Simulation summary

cubic CaSiO3 perovskite, at 6 GPa by AM05 → reciprocal of the direction-averaged inverse hole effective mass 0.837 m0
Ga3B5N7P [P3m1, no. 156] by SG4 (remark: doubtful: the gap is so narrow that the bands may be inverted) → reciprocal of the direction-averaged inverse hole effective mass 0.341 m0